Q: What does TASK give for carbon on the oxygen site near the interface of a-HfO₂ on a-In₃GaZn₂O₈ (at a depth of 0.5 Å in amorphous In₃GaZn₂O₈ from interface 1) (remark: one site in one model; a metastable level in HSE06; the glass itself may hold the carrier; the same calculation in HSE06 missed its lab check)?
A: The Fermi level above the amorphous In₃GaZn₂O₈ VBM at which charge states -1 and -2 have equal formation energy is 2.06 eV.

Task: estimate the TASK result for carbon on the oxygen site near the interface of a-Al₂O₃ on a-In₃GaZn₂O₈ (at a depth of 0.3 Å in amorphous Al₂O₃ from interface 1) (remark: one site in one model; one charge is only metastable; includes a wider rearrangement of the stack; the same calculation in HSE06 missed its lab check).
Answer: Fermi level above the amorphous In₃GaZn₂O₈ VBM at which charge states +4 and +3 have equal formation energy 3.33 eV and Fermi level above the amorphous In₃GaZn₂O₈ VBM at which charge states +2 and +1 have equal formation energy 2.92 eV